First-principles data

[B2GP-PLYP-D3(BJ)//ωB97X-D3(BJ)] gas-phase dissociative electron attachment e⁻ + Ga(CH2Ph)Cl2 → Ga(CH2Ph)Cl + Cl⁻ (remark: not checked against measurements): thermochemical threshold at 0 K = 0.76 eV
[ωB97M-V//ωB97X-D3(BJ)] I-loss channel forming GaCl⁻ in DEA to gaseous GaClI (remark: not checked against measurements): thermochemical threshold at 0 K = 0.60 eV
[B2GP-PLYP-D3(BJ)//ωB97X-D3(BJ)] reaction SiH2Br2(g) + e⁻ → SiHBr2⁺(g) + H(g) + 2e⁻ (remark: not checked against measurements): thermochemical threshold at 0 K = 11.29 eV
[B2GP-PLYP-D3(BJ)//ωB97X-D3(BJ)] the gas-phase dissociative ionization e⁻ + CoF(CO) → CoF⁺ + CO + 2 e⁻ (remark: not checked against measurements): thermochemical threshold at 0 K = 11.01 eV
[r2SCAN-D4//ωB97X-D3(BJ)] gas-phase dissociative electron attachment e⁻ + PCl2(OSiMe3) → PCl2 + OSiMe3⁻ (remark: not checked against measurements): thermochemical threshold at 0 K = 1.38 eV
[ωB97M-V//ωB97X-D3(BJ)] the gas-phase dissociative ionization e⁻ + PH2(NCO) → PH(NCO)⁺ + H + 2 e⁻ (remark: not checked against measurements): thermochemical threshold at 0 K = 11.67 eV
[PBE0-D3(BJ)//ωB97X-D3(BJ)] gas-phase dissociative ionization e⁻ + InCpCl2 → InCl2 + Cp⁺ + 2 e⁻ (remark: not checked against measurements): thermochemical threshold at 0 K = 10.38 eV
[PBE0-D3(BJ)//ωB97X-D3(BJ)] gas-phase dissociative electron attachment e⁻ + InMe(OtBu) → InMe + OtBu⁻ (remark: not checked against measurements): thermochemical threshold at 0 K = 0.23 eV